{"compound": "TiPdSi", "space_group": "P4/nmm", "method": "DFT-PBEsol", "E_f [eV/atom]": -0.54}
{"compound": "KYFeCl₆", "space_group": "P312, No. 149", "method": "DFT-r2SCAN", "E_f [eV/atom]": -2.04}
{"compound": "MnPd₂Li", "space_group": "Fm3̄m, No. 225", "method": "MS-B86bl", "E_f [eV/atom]": -0.44}
{"compound": "Ag₄Ga₄SeSTe₆", "space_group": "Pm, No. 6", "method": "BEEF-vdW", "remark": "doubtful: it includes the strain energy of another functional's geometry", "E_f [eV/atom]": -0.09}